Calculated properties

## surface-hydroxylated m-HfO<sub>2</sub>(-111) (2.3 OH_t and 2.3 OH_br per nm²), C atom (in C11H19O2; bonded to 3 H and C; one of 6 alike) of reacted 2,2,6,6-tetramethyl-3,5-heptanedione (enol) (split into C11H19O2 (on Hf) and H (on O)), coverage = 0.57/nm2
PBEsol ΔSCF on r2SCAN+rVV10 geometries results
remark: not checked against measurements; other products may be lower
core-level C 1s binding-energy shift (relative to C bonded to 3 H and C in gaseous Hthd, a mean over 6 such atoms): -0.50 eV